DFT results

- La3MnN (P4/mmm): MACE-MPA-0 (machine-learned potential) Γ-point frequency of the computational cell's topmost phonon branch 280.7 cm-1
- LiAgO (F-43m): LDA volume 12 Å^3/atom
- Ti7Mo (P4/mmm): PET-OMat-S (machine-learned potential) volume 17 Å^3/atom
- Ti4N3 (Cmmm): vdW-DF2 ΔHf -1.7 eV atom⁻¹